First-principles data

| formula | symmetry | case | method | remark | substitution energy [eV] |
|---|---|---|---|---|---|
| Pd₃Te₄ | No. 141 | nickel atom occupying a palladium lattice site (4-fold site), 1 of 12 replaced | TM | doubtful: it includes the strain energy of another functional's geometry | 0.3 |
| double perovskite Ca₂ScSbO₆ | - | arsenic atom occupying an antimony lattice site, 1 of 4 replaced | HSE06 | doubtful: it includes the strain energy of another functional's geometry | 0.9 |
| 6R-tantalum disulfide | - | indium atom occupying a tantalum lattice site (site 1 of 2), 1 of 8 replaced | TM | doubtful: it includes the strain energy of another functional's geometry | 2.8 |
| HfSn₂Pt₂S₁₀ | No. 156 | aluminum atom occupying a tin lattice site (site 1 of 2), 1 of 6 replaced | PET-MAD-S 1.6 (machine-learned potential) | doubtful: it includes the strain energy of another functional's geometry | -0.9 |
| Rb₂KTeH | No. 123 | bismuth atom occupying a tellurium lattice site, 1 of 8 replaced | r2SCAN | - | 2.6 |
| La2Si2O7 | P1 | N substituting for O (site 11 of 14), 1 in 28 | PBEsol | - | 5.6 |
| ordered Mg₀.₁₂₅Cd₀.₈₇₅O | No. 156 | zinc atom occupying a cadmium lattice site (site 2 of 3), 1 of 21 replaced | PBEsol | - | -0.7 |
| MgIrP | P21/c | Pt substituting for Ir, 1 in 8 | PBEsol | - | 0.0 |
| alpha-cristobalite germanium dioxide | - | phosphorus atom occupying a germanium lattice site, 1 of 8 replaced | PBEsol | - | -0.3 |
| Mo₆IrPt | No. 200 | gold atom occupying an iridium lattice site, 1 of 4 replaced | PET-OMat-S (machine-learned potential) | - | 1.1 |
| K2NiF4-type Ca2SiO4 | I4/mmm | K substituting for Ca, 1 in 10 | r2SCAN | - | 5.5 |
| ordered Cd₀.₅Hg₀.₅S | No. 122 | gallium atom occupying a cadmium lattice site, 1 of 8 replaced | PBEsol | - | 0.2 |